Formula, Symmetry, Case, Theory, Result
Zr4AlSi, I422, -, DFT-r2SCAN, net magnetization 0.00 μB per atom
La2HgO2S2, C2/m, (401) surface, DFT-r2SCAN, surface energy σ 0.59 J m⁻²
Ba3Sc2O6, I4/mmm, -, DD-RSH-CAM, bandgap calculated with the DD-RSH-CAM functional 4.70 eV
pyrochlore-type Sc2Si2O7, -, (110) surface plane, r²SCAN+rVV10, electron affinity (semilocal DFT) 2.51 eV; ionization potential (semilocal DFT) 6.85 eV